PBEsol ΔSCF on r2SCAN+rVV10 geometries run on Si(100)-(2×1), with one OH and one H on each dimer, and every OH on the same side of the row, surface Si atom (bonded to H and 2 Si, and to C of the adsorbate; 1.5 Å below the adsorbate-free surface's top heavy atom) beside reacted hexafluorobutadiene (split into C4F5 (on Si) and F (on Si)), coverage 0.85 per nm² (remark: its lab check passed, but had no case like this; other products may be lower) finished: Si 2p3/2 XPS peak position on a binding-energy scale zeroed at the adsorbate-free surface's vacuum level and calibrated with one measured line = 104.24 eV, binding energy offset of the silicon 2p3/2 photoemission peak from the substrate's own peak = 0.53 eV